DFT results

With r²SCAN, we obtain for a Sn dopant on a Ga site (Sn_Ga) in zinc-blende gallium(III) phosphide (remark: this charge state isn't settled) a closest tin–phosphorus distance, charge state 0 of 2.52 angstrom and a Δr(Sn) from the lattice site, q = 0 of 0.21 angstrom.